BaHPO4·H2O (space group P1) was studied in r2SCAN+rVV10, where its net spin moment equals 0.0 μ_B/atom.
Within r2SCAN+U, BaPbV2O6 (space group I4mm) is found to have a net spin moment of 0.0 μ_B/atom.
Within HSE06, CsTlHfO3 (space group Cmcm) is found to have a net spin moment of 0.0 μ_B/atom.
Rb6PtS2 (space group Immm) was studied in r2SCAN+rVV10, where its net spin moment equals 0.0 μ_B/atom.
Within r²SCAN, PrBS3 (space group C2/c) (remark: 4f moments left out) is found to have a net spin moment of 0.0 μ_B/atom.
PrMn2As3O12 (space group P2) was studied in r²SCAN (remark: 4f moments left out), where its net spin moment equals 0.0 μ_B/atom.
Ta3WC2As2 (space group P3m1) was studied in r²SCAN, where its net spin moment equals 0.0 μ_B/atom.
Ca2La3Pb3 (space group P6_3/mcm) was studied in r²SCAN, where its net spin moment equals 0.1 μ_B/atom.
CoOF (space group P3m1) was studied in r2SCAN+rVV10, where its net spin moment equals 0.0 μ_B/atom.
Within r²SCAN, CdVF6 (space group R-3) is found to have a net spin moment of 0.1 μ_B/atom.
TlSr2TaO6 (space group I4/m) was studied in r2SCANh, where its net spin moment equals 0.0 μ_B/atom.
Within r²SCAN, ditantalum boride (Ta2B) (space group I4/mcm) is found to have a net spin moment of 0.0 μ_B/atom.
Within r²SCAN, Ta2RhIrSn2 (space group F-43m) is found to have a net spin moment of 0.0 μ_B/atom.
Within r2SCAN+rVV10, Ta4C3O2 (space group R-3m) is found to have a net spin moment of 0.0 μ_B/atom.
Within GGA-PBE, Ca2BN2Br (space group R-3m) is found to have a net spin moment of 0.0 μ_B/atom.
Within r²SCAN, Rb2TlPBr6 (space group Fm-3m) is found to have a net spin moment of 0.0 μ_B/atom.